Within HISS, the (100) face of Mg-Ag-Zn-Ga compound MgAg₃ZnGa (P2₁/m) (14.8 Å film) is found to have a calculated energy band gap of 0.00 eV.

Within r2SCAN+SOC, the Y-Ag-In compound Y₅AgIn₄ (P4/mmm) is found to have a calculated energy band gap of 0.00 eV.

Within HSE06, the (010) surface of Ta3Al (Cmcm) (4.7 Å film) is found to have a calculated energy band gap of 0.00 eV. In the lab, bulk Ta3Al (phase not stated) shows a band gap of 0 eV (metallic, no gap).

a (100)-oriented Ga₂BN₃ surface (Imm2) (4.4 Å film) was studied in PBEsol, where its calculated energy band gap equals 1.15 eV.

Within HSE12s, a (010)-oriented Sc₆Te₃SeS₂ surface (C2/m) (11.6 Å film) is found to have a calculated energy band gap of 0.00 eV.

the Mn-Co-Al compound Mn₂Co₃Al (Cmmm) was studied in HISS, where its calculated energy band gap equals 0.00 eV.

Within r²SCAN, a (010)-oriented magnesium cyanamide surface (Pnma) (4.9 Å film) is found to have a calculated energy band gap of 3.73 eV.

Within HSE06, the (110) surface of LiAuS2 (C2/m) (12.6 Å film) is found to have a calculated energy band gap of 1.59 eV.

Within PBEsol, the (112̄0) face of lanthanum nickel antimonide (LaNiSb) (P6₃/mmc) (6.5 Å film) (remark: doubtful: the gap is so narrow that the bands may be crossed or inverted) is found to have a calculated energy band gap of 0.11 eV.

Within r²SCAN, the (11-20) surface of Zr4ZnInC2 (P-6m2) (5.0 Å film) is found to have a calculated energy band gap of 0.00 eV.

The (010) face of Ru-Co-Ni compound Ru₃Co₂Ni₂ (Cm) (6.4 Å film) was studied in HSE06, where its calculated energy band gap equals 0.00 eV.

Within HSE06, the (110) face of Au-Zn-Ga compound AuZn₂Ga (P4/mmm) (4.9 Å film) is found to have a calculated energy band gap of 0.00 eV.

palladium iridium telluride (PdIrTe₃) (Cmc2₁) was studied in LDA, where its calculated energy band gap equals 0.00 eV.

SrYO2I (I4mm) was studied in r²SCAN, where its calculated energy band gap equals 3.23 eV.

The (001) face of Nb-Rh compound NbRh (P2/m) (4.5 Å film) was studied in HSE06, where its calculated energy band gap equals 0.00 eV. Experiment gives bulk NbRh (phase not stated) a band gap of 0 eV (a metal, no gap).

a (112̄0)-oriented wurtzite cadmium oxide surface (P6₃mc) (5.4 Å film) was studied in HSEsol, where its calculated energy band gap equals 2.06 eV. Measurements on bulk CdO (Fm-3m) find an optical gap of 2.5 eV (direct).

Within HSE06, MgZn₅GeO₈ (Immm) is found to have a calculated energy band gap of 3.37 eV.

L12 titanium trialuminide (Pm3̄m) was studied in PBEsol, where its calculated energy band gap equals 0.00 eV. Experimentally, TiAl3 (phase not stated) has a band gap of 0 eV (metallic, no gap).

Within HSE06, the (10-10) surface of Ni2Cu7 (P-31m) (3.7 Å film) is found to have a calculated energy band gap of 0.00 eV.

Within r²SCAN, Ir4AgRh2 (Amm2) is found to have a calculated energy band gap of 0.00 eV.

The (101̄0) face of rubidium vanadium bromide (RbVBr₃) (P6₃/mmc) (6.3 Å film) was studied in HSE06, where its calculated energy band gap equals 3.37 eV.

Within r2SCAN+SOC, the (110) face of Li-Nb-Ir-Al compound LiNbIrAl (F4̄3m) (4.3 Å film) is found to have a calculated energy band gap of 0.00 eV.

Within HSE06, the (11-20) surface of InBP2 (P3m1) (5.4 Å film) is found to have a calculated energy band gap of 0.57 eV.

Within LDA, Ni2Sn (P63/mmc) is found to have a calculated energy band gap of 0.00 eV.